DFT results

Compound & Space group & System & Method & Surface energy σ [J/m^2] \\
\hline
cesium yttrium titanium oxide Cs$_{2}$Y$_{2}$Ti$_{3}$O$_{10}$ & P2$_{1}$/c, no. 14 & (1 0 0)-oriented surface & r2SCAN+U+rVV10 & 0.18 \\